Calculated properties

sulvanite-type Cu3TaS4 (P-43m) / DFT (r2SCAN) / density 5.01 g/cm3 / energy above the lowest-energy combination of other phases -64 meV/atom / crystal binding energy relative to isolated atoms 4.65 eV atom⁻¹
CdTe2 (Pnnm) / DFT-PBEsol / density 6.56 g/cm3 / D(EF) 0.10 per eV per atom
Be8PbGe7P16 (P-4) / DFT (r2SCAN) / density 3.72 g/cm3 / energy above the lowest-energy combination of other phases 37 meV/atom / crystal binding energy relative to isolated atoms 3.88 eV atom⁻¹
Cs2InGaF6 (R-3m) / DFT (r2SCAN) / density 4.50 g/cm3 / energy above the lowest-energy combination of other phases 69 meV/atom / crystal binding energy relative to isolated atoms 3.95 eV atom⁻¹
CrTe3 (P-1) / r2SCAN+D4 / density 6.22 g/cm3 / energy above the lowest-energy combination of other phases 32 meV/atom / D(EF) 0.14 per eV per atom
Li7Fe11O20 (C2/m) / r2SCAN+U / density 4.43 g/cm3 / energy above the lowest-energy combination of other phases 46 meV/atom
SiAs2Te4 (R-3m) / r2SCAN+rVV10 / density 6.07 g/cm3 / energy above the lowest-energy combination of other phases 112 meV/atom / crystal binding energy relative to isolated atoms 2.91 eV atom⁻¹ / D(EF) 0.03 per eV per atom
Bi2SeS2 (Pnma) / vdW-DF-cx / density 7.35 g/cm3 / energy above the lowest-energy combination of other phases 6 meV/atom
TaNb2Ga2C2 (P63/mmc) / DFT (r2SCAN) / density 8.77 g/cm3 / energy above the lowest-energy combination of other phases 22 meV/atom / crystal binding energy relative to isolated atoms 6.50 eV atom⁻¹ / D(EF) 0.29 per eV per atom
Ru3Rh (P-3m1) / DFT (r2SCAN) / density 12.42 g/cm3 / energy above the lowest-energy combination of other phases 29 meV/atom / crystal binding energy relative to isolated atoms 6.05 eV atom⁻¹ / D(EF) 0.90 per eV per atom
HfZr2CTe (Cmcm) / DFT (r2SCAN) / density 8.90 g/cm3 / energy above the lowest-energy combination of other phases 29 meV/atom / crystal binding energy relative to isolated atoms 6.40 eV atom⁻¹ / D(EF) 0.30 per eV per atom
wurtzite BeTe / r2SCAN+rVV10 / density 5.06 g/cm3 / energy above the lowest-energy combination of other phases 7 meV/atom / crystal binding energy relative to isolated atoms 3.65 eV atom⁻¹ [observed: BeTe (F-43m): cohesive energy 661 kJ/mol (heats of formation); BeTe (zincblende, F-43m): density 5.09 g/cm³ (calculated (X-ray) density)]
Ag3HgAl2 (P-6m2) / DFT (r2SCAN) / density 9.12 g/cm3 / energy above the lowest-energy combination of other phases 46 meV/atom / crystal binding energy relative to isolated atoms 2.71 eV atom⁻¹ / D(EF) 0.24 per eV per atom
Na7CaSi8O7N9 (P1) / r2SCAN+rVV10 / density 2.98 g/cm3 / energy above the lowest-energy combination of other phases 26 meV/atom / crystal binding energy relative to isolated atoms 5.38 eV atom⁻¹
Rb2BaO2 (P-3m1) / DFT (r2SCAN) / density 4.39 g/cm3 / energy above the lowest-energy combination of other phases 41 meV/atom / crystal binding energy relative to isolated atoms 3.54 eV atom⁻¹
CsTaWN4 (I-4) / r2SCAN+rVV10 / density 5.66 g/cm3 / energy above the lowest-energy combination of other phases 47 meV/atom / crystal binding energy relative to isolated atoms 6.10 eV atom⁻¹
Zr7Se8S6 (P-3) / r2SCAN+rVV10 / density 4.67 g/cm3 / energy above the lowest-energy combination of other phases 55 meV/atom / crystal binding energy relative to isolated atoms 5.50 eV atom⁻¹
TlSr2MoReTcO12 (C2/c) / DFT (r2SCAN) / density 5.62 g/cm3 / energy above the lowest-energy combination of other phases 9 meV/atom
Cu2Mg5NiO8 (P4/mmm) / r2SCAN+U / density 4.88 g/cm3 / energy above the lowest-energy combination of other phases 49 meV/atom / D(EF) 0.11 per eV per atom
MgIrSn2 (Cmcm) / optB86b-vdW / density 9.18 g/cm3 / energy above the lowest-energy combination of other phases -11 meV/atom / D(EF) 0.30 per eV per atom
CoAl3O6 (Ia-3) / DFT (r2SCAN) / density 4.47 g/cm3 / crystal binding energy relative to isolated atoms 6.02 eV atom⁻¹
CuRh2O3(OH) (P2_1/m) / r2SCAN+D4 / density 6.68 g/cm3 / energy above the lowest-energy combination of other phases 31 meV/atom
Cu2Nb3O10 (Pbcn) / DFT (r2SCAN) / density 5.71 g/cm3 / crystal binding energy relative to isolated atoms 5.89 eV atom⁻¹ / D(EF) 0.261 per eV per atom
LiInN (P6_3/mmc) / DFT (r2SCAN) / density 5.68 g/cm3 / energy above the lowest-energy combination of other phases -35 meV/atom / crystal binding energy relative to isolated atoms 3.28 eV atom⁻¹